{"formula": "ferrosoferric oxide", "sg": "Imma", "xc": "r²SCAN+U", "magnetisation [T]": 0.62, "lab value": "Fe3O4 (spinel, Fd-3m): saturation magnetisation = 0.599 T (300 K)"}